First-principles data

B2GP-PLYP-D3(BJ)//ωB97X-D3(BJ) predicts that the gas-phase dissociative electron attachment e⁻ + SiBr(OMe)2 → Si(OMe)2 + Br⁻ (remark: not checked against measurements) has a thermochemical threshold energy at 0 K of -1.17 eV. PBEsol predicts that Zn/Ti co-substituted wurtzite AlN with cation-site fractions of 4.17% Zn and 4.17% Ti (zero stress, one Al44Zn2Ti2N48 special quasirandom structure (SQS), single-domain) (remark: not checked against measurements) has an elastic constant C11 of 362 GPa, an elastic constant C12 of 138 GPa, an elastic constant C13 of 111 GPa, an elastic constant C33 of 332 GPa and an elastic constant C44 of 105 GPa. r²SCAN+rVV10 predicts that the reaction Hf-O + H2O → Hf-OH + H-O of one molecule with one Hf-O bond in amorphous HfSiO4 network (single representative site, initially r(Hf–O) = 2.07 Å, 6 O on the attacked Hf, 3 Hf on the leaving O, angles to the bond 98°/138°, final state (FS)) (remark: a learned potential made the glass; other bonds change too; the attacked bond doesn't fully break) has a Bader charge of the attacked Hf of 2.65 e, a Bader charge of the leaving O of -1.30 e, a Bader charge of the molecule's O of -1.29 e and a Bader charge of the transferred H of 0.66 e. harmonic transition-state theory on RPBE//rev-vdW-DF2 predicts that the reaction Ru(dmpd)2* → Ru(CH3C(CH)CHC(CH2)CH3)(dmpd)* + H* on Ru(0001) precovered with 10.1 H per nm² (1.59 nm² cell, dmpd: 2,4-dimethylpentadienyl) (remark: the barrier may be too high, as the path starts above the reactants' lowest state; the search may have missed a lower arrangement of the layer; only an estimate, as no saddle converged; may be too fast, as any rise to the separated fragments isn't counted; the reactant is unbound in this method, so this means little) has a log10 of the forward rate constant in s⁻¹ (200 °C) of 2.0, a log10 of the forward rate constant in s⁻¹ (300 °C) of 3.8 and a log10 of the forward rate constant in s⁻¹ (400 °C) of 5.1.